Within r²SCAN+D3(BJ), C5FeO5 (C2/c) (at 6 GPa) is found to have a mean electron effective mass of 3.59 m_e.